Simulation summary

| crystal | space group | system | functional | remark | E_vac − EF [eV] |
|---|---|---|---|---|---|
| CMoTi (11-20) surface | R3m, no. 160 | 6.0 Å slab | r2SCAN | - | 3.34 |
| GaTiZn (11-20) surface | P-6m2, no. 187 | 4.2 Å slab | PBEsol | - | 4.68 |
| PtAu3 | P-6m2 | (11-20) surface, 5.6 Å film | HISS | - | 5.11 |
| CaYS2 | - | (110) film, about 11 Å thick ({100} on the underlying cubic axes), with Ba for the outermost Ca | r2SCAN | doubtful | 2.29 |